{"compound": "MgIn2IrO6", "space_group": "R3", "method": "r2SCAN", "ab-plane hole mass [mₑ]": 2.5, "mh* along c [mₑ]": 4.7}
{"compound": "YBO3", "space_group": "Ama2", "method": "r2SCAN", "hole effective mass along a [mₑ]": 0.89, "hole effective mass along b [mₑ]": 3.9, "mh* along c [mₑ]": 8.7}
{"compound": "AgNi2AsO6", "space_group": "R3", "method": "r2SCAN+U", "ab-plane hole mass [mₑ]": 8.6, "mh* along c [mₑ]": 8.6}
{"compound": "BiAlO3", "space_group": "P21/c", "method": "r2SCAN", "valence-band hole effective mass at an angle of 6° to the reciprocal axis a* [mₑ]": 0.95, "hole mass 6° off the c-axis [mₑ]": 2.6, "hole effective mass along b [mₑ]": 3.2}
{"compound": "SrHfO3", "space_group": "P4mm", "method": "r2SCAN", "ab-plane hole mass [mₑ]": 2.1, "mh* along c [mₑ]": 1.9}
{"compound": "NiTiO3", "space_group": "R3c", "method": "r2SCAN+U", "ab-plane hole mass [mₑ]": 5.0, "mh* along c [mₑ]": 3.6}
{"compound": "FrY5S8", "space_group": "C2/m", "method": "r2SCAN+rVV10", "mh* normal to the bc plane [mₑ]": 1.2, "hole effective mass along b [mₑ]": 1.4, "mh* along c [mₑ]": 3.1}
{"compound": "Ca3AlN3", "space_group": "Cmcm", "method": "r2SCAN", "hole effective mass along b [mₑ]": 0.65, "mh* along c [mₑ]": 1.1, "hole effective mass along a [mₑ]": 4.6}
{"compound": "Ba2CaWN4", "space_group": "Fddd", "method": "r2SCAN", "hole effective mass along b [mₑ]": 1.2, "hole effective mass along a [mₑ]": 1.6, "mh* along c [mₑ]": 2.3}
{"compound": "MgB2O4", "space_group": "Pbcn", "method": "r2SCAN", "hole effective mass along b [mₑ]": 2.2, "hole effective mass along a [mₑ]": 6.8, "mh* along c [mₑ]": 7.8}
{"compound": "Rb2Na2BaBi2", "space_group": "R-3m", "method": "r2SCAN+rVV10", "ab-plane hole mass [mₑ]": 0.78, "mh* along c [mₑ]": 1.6}
{"compound": "LiAg5F6", "space_group": "C2/m", "method": "r2SCAN", "hole effective mass mh* at 4° to the [10−1] axis [mₑ]": 1.1, "hole effective mass mh* at 10° to the [101] axis [mₑ]": 6.2, "hole effective mass along b [mₑ]": 6.6}
{"compound": "Tl2InAlF6", "space_group": "R-3", "method": "r2SCAN", "ab-plane hole mass [mₑ]": 2.6, "mh* along c [mₑ]": 1.7}
{"compound": "Rb2TeS4", "space_group": "C2/m", "method": "r2SCAN+rVV10", "mh* along c [mₑ]": 0.61, "hole effective mass along b [mₑ]": 1.0, "mh* normal to the bc plane [mₑ]": 6.8}
{"compound": "Cd5(BO3)3F", "space_group": "Cm", "method": "r2SCAN", "valence-band hole effective mass at an angle of 12° to the reciprocal axis a* [mₑ]": 4.8, "hole mass 12° off the c-axis [mₑ]": 14, "hole effective mass along b [mₑ]": 25}
{"compound": "Cs2Ag2HgCl6", "space_group": "R-3m", "method": "r2SCAN+rVV10", "ab-plane hole mass [mₑ]": 1.3, "mh* along c [mₑ]": 6.7}
{"compound": "Cs2PuO5", "space_group": "P4/mmm", "method": "r2SCAN+rVV10", "ab-plane hole mass [mₑ]": 3.2, "mh* along c [mₑ]": 2.9}
{"compound": "Ba3MgH8", "space_group": "P63mc", "method": "r2SCAN", "ab-plane hole mass [mₑ]": 1.7, "mh* along c [mₑ]": 1.3}
{"compound": "tarapacaite (K2CrO4)", "method": "r2SCAN", "hole effective mass along b [mₑ]": 4.1, "hole effective mass along a [mₑ]": 7.5, "mh* along c [mₑ]": 8.2}
{"compound": "CaHfS3", "space_group": "Pnma", "method": "r2SCAN", "hole effective mass along b [mₑ]": 0.26, "mh* along c [mₑ]": 0.86, "hole effective mass along a [mₑ]": 1.2}
{"compound": "KTlF4", "space_group": "P31", "method": "r2SCAN", "ab-plane hole mass [mₑ]": 42}
{"compound": "NiCoCrO4", "space_group": "P41", "method": "r2SCAN+U", "ab-plane hole mass [mₑ]": 7.3, "mh* along c [mₑ]": 4.8}
{"compound": "ReBr3", "space_group": "R-3m", "method": "r2SCAN+rVV10", "ab-plane hole mass [mₑ]": 9.4, "mh* along c [mₑ]": 46}
{"compound": "NdZnB5O10", "space_group": "P21/c", "method": "r2SCAN", "hole effective mass along b [mₑ]": 5.7, "valence-band hole effective mass at an angle of 5° to the reciprocal axis a* [mₑ]": 12, "hole mass 5° off the c-axis [mₑ]": 23}